TPSS gives neutral interstitial O in Al3PAsSb (P3m1) (24-atom cell, from the pure elements) (remark: doubtful: it includes the strain energy of another functional's geometry) a formation energy E_f of -2.28 eV.
r²SCAN+rVV10 gives neutral antisite Ge on the Se sublattice in a sheet of ordered GeS0.5Se0.25Te0.25 (32-atom cell, from the pure elements) (remark: doubtful: it includes the strain energy of another functional's geometry) a formation energy E_f of 1.99 eV.
r²SCAN+D3(BJ)-ATM predicts that neutral interstitial O in CaF2 (Fm-3m) (24-atom cell, Ca-rich) has a formation energy E_f of 3.39 eV.
GGA-PBEsol gives a neutral Sb vacancy in AlSb (F-43m) (32-atom cell, Sb-rich) a formation energy E_f of 3.63 eV.